Computed values

| Crystal | Space group | Case | Theory | Remark | Result |
|---|---|---|---|---|---|
| ordered Rb0.5K0.5AgTe | P-3m1 | Pb on the Ag site, 1 in 8 | AM05 | doubtful: it includes the strain energy of another functional's geometry | substitution energy 1.18 eV |
| ScCuZnAl | F-43m | - | r2SCAN | - | density of states within about 0.4 eV of the Fermi energy 0.278 states/eV per atom |
| MgCd6Te7 | Cm | Zn substituting for Cd (site 3 of 3), 1 in 12 | HSE06 | - | substitution energy 0.04 eV |
| NiO2 | P6_3mc | - | r²SCAN+rVV10 | - | V/N 9.6 Å³ per atom |
| YPd6Sb | P4/mmm | Pb substituting for Sb, 1 in 4 | r2SCAN | - | unit-cell parameter a 5.720 Å; lattice constant c 4.107 Å; mean distance between the dopant and its 12 nearest neighbours 2.899 Å; lattice volume change on a per-atom basis 0.585 % |
| Pt5Cu6Zn | Immm | - | r2SCAN | - | V/N 13.3 Å³ per atom |
| Ca3InN3 | Cmcm | (001) surface, 10.0 Å film | vdW-DF-C09 | - | E_vac − E_VBM 3.24 eV |
| Al4SeS3Te2 | Cm | - | MS0 | - | V/N 26.9 Å³ per atom |
| Nb6MoRu | Pm-3 | - | HSE06 | - | density of states within about 0.4 eV of the Fermi energy 0.775 states/eV per atom |
| MgLa2GeO6 | R-3 | Cu substituting for Mg, 1 in 4 | HSE06 | - | calculated E_gap (HOMO-LUMO) 3.079 eV; net spin magnetic moment per cell 1 Bohr magnetons; maximum local spin moment 0.793 Bohr magnetons |
| (010) Sr3As2 surface | Immm | 8.9 Å film | r2SCAN | - | CBM depth below vacuum 2.75 eV |
| ordered In0.25Ga0.75Se | - | atomically thin sheet | HISS | doubtful | E_vac − E_VBM 6.67 eV |
| Sr2CoReO6 | P2_1/c | neutral vacant O site (site 2 of 3), 40-atom cell | r²SCAN+rVV10 | not the ground state; doubtful | net spin magnetic moment per cell 8 Bohr magnetons; maximum local spin moment 2.541 Bohr magnetons |
| PtTeCl2 | P21/m | O substituting for Cl (1-fold site), 1 in 16 | r²SCAN+rVV10 | - | net spin magnetic moment per cell 1 Bohr magnetons; maximum local spin moment 0.267 Bohr magnetons |
| LiTaCoAl | F-43m | - | PET-OMat-S+D3(BJ) (machine-learned potential) | - | K0 163 GPa |
| (11-20) SrCoAsO6 surface | P312 | 9.7 Å film | r²SCAN+rVV10 | - | E_vac − E_VBM 7.13 eV |
| ordered Fe3Ga0.5Al0.5 | P4/mmm | - | r²SCAN-L | - | density of states within about 0.4 eV of the Fermi energy 0.520 states/eV per atom; spin polarization near the Fermi level -40.05 %; maximum local spin moment 2.440 Bohr magnetons |
| CaBi2TiO6 | R3 | Zn substituting for Bi (3-fold site), 1 in 6 | r2SCAN | - | unit-cell parameter a 5.690 Å; lattice constant c 14.53 Å; mean distance between the dopant and its 3 nearest neighbours 2.149 Å; lattice volume change on a per-atom basis -3.719 % |
| (11-20) HfZr2N surface | R-3m | 6.4 Å film | r2SCAN | - | density of states within about 0.2 eV of the Fermi energy 0.992 states/eV per atom |
| Rb8Na4Bi3As | Imm2 | - | PBEsol | - | K0 13 GPa |
| (110) MgZrNi2Bi2 surface | I-42d | 8.7 Å film | PET-OMat-S (machine-learned potential) | - | surface energy per unit area 1.06 J/m^2 |
| In7NP3As3 | Imm2 | neutral vacant In site (site 6 of 7), 28-atom cell, from the pure elements | PBEsol | - | defect formation enthalpy ΔHf 4.06 eV |
| HfV2O7 | Pa-3 | In on the vanadium site, 1 in 8 | HSE06 | - | calculated width of the largest electronic gap close to EF 2.265 eV; calculated E_gap (HOMO-LUMO) 0.690 eV; net spin magnetic moment per cell 2 Bohr magnetons; maximum local spin moment 0.581 Bohr magnetons |
| Hf5ZrV2N8 | P4mm | - | r2SCAN | - | density of states within about 0.4 eV of the Fermi energy 0.477 states/eV per atom |